Computed values

* K4SeTe (space group P4/mmm): mTASK (remark: doubtful) directionally averaged hole effective mass (harmonic mean) 4.516 m_0
* Ca2Ba2O2SeTe (space group P3m1): SevenNet-0 (machine-learned potential) (remark: without LO-TO splitting) maximum zone-center phonon frequency (no LO-TO splitting) 542 cm-1
* Mg2Ba4Sb3As (space group Cm): PET-MAD-S 1.6 (machine-learned potential) polycrystalline shear modulus in the Voigt-Reuss-Hill approximation 21.34 GPa, E_VRH 52.66 GPa, VRH Poisson's ratio 0.234, aggregate compressional wave velocity VP 3.638 km s⁻¹, transverse elastic wave velocity in the polycrystal 2.143 km s⁻¹, Debye temperature (elastic) 212.0 K
* Rb4HCl2Br (space group P2/m): B1WC calculated minimum direct energy gap 4.840 eV
* HfSi2C3 (space group Pmm2): PBEsol bulk modulus K 189 GPa
* SnPb (space group R-3m), uniaxial [1-100] strain of -1%: HSE06 electronic DOS in a window of about ±0.2 eV centered on the Fermi energy 0.131 states/eV per atom, strain-induced change in total energy 0.425 meV per atom, tension-positive uniaxial stress -0.394 GPa
* tellurium trioxide (TeO3) (space group Pnna): PET-OMAD-S (machine-learned potential) average lattice thermal conductivity at 300 K 11.33 W/mK, Tr(κL)/3 at 300 K with zero isotopic mass variance 11.56 W/mK
* SnPtYLi (space group F-43m): PET-OMAD-S (machine-learned potential) softest optical mode frequency at q = 0 (negative if unstable) 111.9 cm-1, average lattice thermal conductivity at 300 K 2.185 W/mK, Tr(κL)/3 at 300 K with zero isotopic mass variance 2.210 W/mK
* In6ZrMg (space group P4/mmm): PBEsol formation energy from the elements -0.14 eV per atom
* Sn3NO4F3 (space group R3): r2SCAN+rVV10 cell volume per atom 16.5 Å^3/atom
* HgMg3S4 (space group P-43m): PBEsol calculated minimum direct energy gap 1.916 eV
* Pt5Ir (space group P4/mmm): WC electronic DOS in a window of about ±0.4 eV centered on the Fermi energy 1.438 states/eV per atom